* Pd2Al in Pnma: rev-vdW-DF2 volume 14 Å³ per atom